DFT results

Task: estimate the PBE hop and exchange barriers with kinetic Monte Carlo result for palladium deposited at 0.02 monolayers per second on the (100) face of palladium at 350 K and +2% strain.
Answer: fraction of atoms incorporated into the seed layer by exchange 0.0 %

Task: estimate the PBE hop and exchange barriers with kinetic Monte Carlo result for Au deposited at 330 K and 0.5 ML/s on Pd(100) under −2% strain.
Answer: fraction of atoms incorporated into the seed layer by exchange 0.0 %

Q: What does PBE hop and exchange barriers with kinetic Monte Carlo give for silver deposited at 0.5 monolayers per second on the (100) face of silver at 290 K and +2% strain?
A: The fraction of atoms incorporated into the seed layer by exchange is 0.0 %.

Task: estimate the PBE hop and exchange barriers with kinetic Monte Carlo result for Rh(100) homoepitaxy at 700 K and a deposition rate of 3 ML/s.
Answer: fraction of atoms incorporated into the seed layer by exchange 0.0 %